r²SCAN gives SrSn3 (P4mm) an electric field gradient Vzz at Sr of -0.30 ×10²¹ V/m², an EFG asymmetry parameter η at the Sr site of 0.00, a modulus of the strontium nuclear quadrupole coupling e²Qq/h of 2.25 MHz and a highest ν_NQR(Sr) of 0.375 MHz.
r²SCAN predicts that intermetallic La2Mg12Pt7 (P-6) has a DOS at EF of 0.39 per eV per atom.
r²SCAN predicts that intermetallic CeZn (Pm-3m) has a mean net atomic charge of Ce from Bader analysis of 1.06 e and a mean net atomic charge of Zn from Bader analysis of -1.06 e.
r²SCAN predicts that intermetallic Ag8Zn (I4/mmm) has a L* of 98, a colour parameter a* of -1, a CIELAB yellow-blue coordinate b* of 4 and a CIELAB chroma C* of 4.
r²SCAN predicts that Pa2GeAs3 (P-4m2) has a NN Ge–As separation of 2.82 Å and a NN Pa–As separation of 2.89 Å.
r2SCAN+rVV10 predicts that C17H15ClCuN2O2 (P-1) has a volume per atom of 9.7 Å³/atom.
r²SCAN gives yttrium scandium arsenide (Y2ScAs3) (P-3m1) a DOS at EF of 0.088 per eV per atom.
r²SCAN predicts that rubidium calcium lead fluoride (RbCaPbF7) (Cmcm) has an electron mass parallel to the a-axis of 0.83 m_0, a c-axis electron effective mass of 1.0 m_0 and a me* along b of 1.0 m_0.
r2SCAN+U gives PuRb2O2Cl4 (C2/m) a fully spin-polarised energy range at the top of the valence band of 0.27 eV and an opposite-spin conduction band edge above the CBM of 0.31 eV.
r2SCAN+rVV10 gives C20H20F6O4PS12 (P-1) a C 2p orbital occupancy per atom of 2.5, a mean energy of the filled carbon 2p states measured from the Fermi level of -6.65 eV, a H 1s orbital occupancy per atom of 0.6, a mean energy of the filled hydrogen 1s states measured from the Fermi level of -6.79 eV, a P 3p orbital occupancy per atom of 0.8 and a mean energy of the filled phosphorus 3p states measured from the Fermi level of -9.47 eV.
r2SCAN+rVV10 gives GaTeS3 (P21/c) an electric field gradient Vzz at Ga of 3.16 ×10²¹ V/m², an EFG asymmetry parameter η at the Ga site of 0.53, a modulus of the gallium nuclear quadrupole coupling e²Qq/h of 13.0 MHz, a highest ν_NQR(Ga) of 6.82 MHz, an electric field gradient Vzz at Te of -32.5 ×10²¹ V/m² and an EFG asymmetry parameter η at the Te site of 0.75.
HSE06 predicts that As2SO6 (P21212) has a calculated direct band gap of 6.02 eV and a calculated band-gap energy (incl. SOC) of 5.74 eV.
r2SCAN+U predicts that rubidium actinium copper oxide (RbAcCuO3) (C2/m) has a NN Cu–O separation of 1.93 Å, a NN Ac–O separation of 2.51 Å and a NN Rb–O separation of 2.90 Å.
HSE06 predicts that lead manganese bromide (PbMn3Br8) (R-3m) has a calculated direct band gap of 4.20 eV and a calculated band-gap energy (incl. SOC) of 3.66 eV.
r²SCAN predicts that intermetallic CoPd6Cu (Fm-3m) has a second-order elastic constant C11 of 214 GPa, a second-order elastic constant C12 of 155 GPa and a second-order elastic constant C44 of 78.3 GPa.
r²SCAN predicts that intermetallic Hf2Rh5Ir (Pbam) has an imaginary dielectric function ε2 (interband only) at 0.5 eV of 41, an imaginary dielectric function ε2 (interband only) at 0.75 eV of 35, an imaginary dielectric function ε2 (interband only) at 1 eV of 51, an imaginary dielectric function ε2 (interband only) at 1.25 eV of 45, an imaginary dielectric function ε2 (interband only) at 1.5 eV of 36 and an imaginary dielectric function ε2 (interband only) at 2 eV of 20.
r²SCAN gives intermetallic ZrPd3Au2 (Cmmm) a DOS at EF of 0.32 per eV per atom.
r²SCAN predicts that Ir2CoFeTa2Mg2 (P-4m2) has an incompressibility of 171 GPa.
r2SCAN with spin–orbit coupling predicts that potassium mercury tin selenide (K2HgSnSe4) (I-42m) has a r2SCAN band gap with spin-orbit coupling of 1.86 eV. In experiments on K2HgSnSe4 (tetragonal), the band gap is 2.01 eV.
r2SCAN+rVV10 gives Cs3RbMg2Cl8 (P-3m1) a Cs 5p orbital occupancy per atom of 6.0, a Cs 5p-band center vs. VBM (occupied states) of -6.03 eV, a Rb 4p orbital occupancy per atom of 6.0, a Rb 4p-band center vs. VBM (occupied states) of -8.25 eV, a Cl 3p orbital occupancy per atom of 5.8 and a Cl 3p-band center vs. VBM (occupied states) of -0.80 eV.
r²SCAN predicts that HfFeIr (Imma) has a Hf atomic magnetic moment μ(Hf) of -0.20 Bohr magnetons, a Fe atomic magnetic moment μ(Fe) of 2.76 Bohr magnetons and an Ir atomic magnetic moment μ(Ir) of 0.27 Bohr magnetons.
r2SCAN+U predicts that NiBaB2O5 (P1) has a CBM effective mass of 28.00 m_0.
r²SCAN predicts that intermetallic Y5IrZn4 (P4/mmm) has a second-order elastic constant C11 of 112 GPa, a second-order elastic constant C12 of 63.8 GPa, a second-order elastic constant C13 of 55.6 GPa, a second-order elastic constant C33 of 102 GPa, a second-order elastic constant C44 of 49.6 GPa and a second-order elastic constant C66 of 49.1 GPa.
r²SCAN gives intermetallic TiAgZn4 (P6/mmm) a L* of 74, a colour parameter a* of 3, a CIELAB yellow-blue coordinate b* of 7 and a CIELAB chroma C* of 7.
r2SCAN+U gives calcium manganese tantalum oxide (Ca2MnTa2O8) (C2/c) a valence-band separation Ev1 − Ev2 within the VBM spin channel of 0.00 eV.
r2SCAN+rVV10 predicts that thallium mercury tin bromide (Tl2HgSnBr4) (C2/m) has a CBM effective mass of 0.33 m_0.
r2SCAN+rVV10 predicts that AuCsPSe2S (C2/m) has a K/μ of 1.98, a longitudinal speed of sound of 2.40 km/s, a transverse speed of sound of 1.32 km/s, a Debye velocity of 1.47 km/s, a θD of 143 K and a κ_min of 0.30 W/(m K).
r2SCAN+U predicts that manganese chromium tin oxide (MnCrSnO6) (P42nm) has a bandgap pressure coefficient αP of 16.4 meV/GPa, a calculated volume deformation potential of the band gap aV of -3.80 eV, a calculated aV (lowest direct gap) of -3.53 eV, a logarithmic derivative of the magnetic moment with respect to volume of 0.62 and an incompressibility K of 232 GPa.
r2SCAN+rVV10 gives YNaCs2At6 (Fm-3m) an electron effective mass for density of states calculations of 5.1 m_0, an effective conduction band density of states (300 K) of 2.9e+20 cm⁻³, an energy separation to the next conduction band of 0.00 eV, a hole effective mass of 1.1 m_0, a mh* (DOS) of 4.4 m_0 and an effective valence band density of states (300 K) of 2.3e+20 cm⁻³.
r²SCAN gives Ca2MnCu3As4 (P-4m2) a largest on-site spin moment (sphere-integrated) of 3.88 Bohr magnetons.
r2SCAN+U gives CsAg2CeCl6 (R-3) a heat of formation of -1.78 eV/atom.
r²SCAN predicts that intermetallic La3Zn9Al2 (Immm) has a reflectance at 450 nm of 65 %, a reflectance at 550 nm of 65 %, a reflectance at 633 nm of 62 % and a reflectance at 650 nm of 61 %.